Computed values

C14H14Cl2N2O4Pt [C2/c], at 6 GPa by HSE06+D3 → theoretical smallest direct gap 3.461 eV
orthorhombic Ga2ZnIr2Co2Fe [Fmm2, orthorhombic] by PBEsol+DMFT → largest lasting moment of a d shell in the paramagnet 2.711 μB, largest instantaneous moment of a d shell 2.890 μB
TiW2Al5 [P4/mmm] by MACE-MPA-0 (machine-learned potential) → volume 14.9 Å³ per atom
monoclinic chromium gold selenide CrAuSe4 [P2/m, monoclinic], ↑↑ spin arrangement by rMS-RPBEl → largest spin moment on one atom 3.033 μB
hexagonal Co-Ru-Ni compound Co4RuNi [P-6m2, hexagonal] by DFT (PBEsol) (remark: without LO-TO splitting) → highest zone-center phonon frequency 306 cm⁻¹
tetragonal WPbO4 by DFT (PBEsol) → elastic constant C33 95.31 GPa, elastic constant C44 23.09 GPa, Poisson's ratio (Hill average) 0.349, longitudinal speed of sound in a polycrystal 3.566 km/s, transverse speed of sound in a polycrystal 1.716 km/s, elastic Debye temperature 233.8 K
Mg3HfTi2Ag6 [Cmmm], -2% uniaxial strain along [100] by hybrid DFT (HSE06) → theoretical band gap 0.00 eV
rhombohedral strontium magnesium bismuth oxide SrMg2Bi2O8 [R-3, rhombohedral] by DFT (r2SCAN) → mean electron effective mass 0.32 electron masses
hexagonal cadmium molybdenum nitride CdMoN2 [P6_3mc, hexagonal] by hybrid DFT (HSE06) → theoretical band gap 0.00 eV
Ta3N5 [Cmcm], -1.5% uniaxial strain along [100] by DFT (r2SCAN) → mean electron effective mass 0.45 electron masses
monoclinic C4H7BrINS2 [Cc, monoclinic], at a pressure of 6 GPa by rVV10 (remark: doubtful: the cell isn't fully relaxed; without LO-TO splitting) → highest zone-center phonon frequency 3134 cm⁻¹
orthorhombic ordered Zr0.25Ti0.75N [Cmmm, orthorhombic] by revTPSS → density of states within about 0.2 eV of the Fermi level 0.399 states/eV per atom
monoclinic Ni-Pd-Cu-Sn compound NiPd2CuSn4 [C2/m, monoclinic], -2.4% strain applied along the [001] axis by DFT (r2SCAN) → density of states within about 0.2 eV of the Fermi level 0.442 states/eV per atom, energy relative to the unstrained cell 2.333 meV/atom, uniaxial stress, positive in tension -1.571 GPa
cubic ruthenium rhodium phosphide RuRhP [F-43m, cubic] by MS1 → formation energy -0.47 eV per atom
rhombohedral Al7Sb5As2 [R3m, rhombohedral], (0001) plane strained biaxially by +1% by PET-OMAD-S (machine-learned potential) → energy relative to the unstrained cell 1.929 meV/atom, mean in-plane stress, positive in tension 1.126 GPa
tetragonal Pt-Ag-Sn compound Pt4Ag3Sn [I4/mmm, tetragonal], (110) plane strained biaxially by +2.4% by DFT (PBEsol) (remark: doubtful: two programs disagree under PBEsol) → refractive index at 193 nm 1.537